MnPd₃Pt₂ in C2
functional: PBEsol+SOC
remark: not the ground state; doubtful: it includes the strain energy of another functional's geometry
E_mix (ref. MnPt₅ and MnPd₅, both C2/m): -31.85 meV/atom